Calculated properties

Compound	System	Functional	Remark	Result
Rh-on-Rh(111) thermal ALD with a cyclopentadienyl(butadiene)rhodium dose ahead of each O2 dose	doses: 10 Pa for 2 s then 100 Pa for 10 s, with 5 s purges	a mean-field microkinetic model on optB88-vdW//rev-vdW-DF2 (worse than guessing on published processes)	this model missed its lab check; the precursor already loosens a ligand as it lands; the model has no sink for the precursor's carbon, so any that stays limits growth; self-limited growth	net Rh growth per cycle (200 °C) 2.7 atoms/nm²; net Rh growth per cycle (300 °C) 3.1 atoms/nm²; net Rh growth per cycle (400 °C) 2.9 atoms/nm²
thermal RhSi ALD (first pulse: RhF6, second pulse: Si3H8, substrate: Si-terminated RhSi(011), prototype: MnP, axes: b < a < c)	doses: 10 Pa for 2 s then 100 Pa for 10 s, with 5 s purges	a mean-field microkinetic model on optB88-vdW//rev-vdW-DF2 (worse than guessing on published processes)	this model missed its lab check; some by-products' volatility is assumed; saturation is unsure, as dense layers rebuild the surface; self-limited growth; the amount may depend on the film's assumed reach	net Rh growth per cycle (400 °C) 11 atoms/nm²; net Si growth per cycle (400 °C) 15 atoms/nm²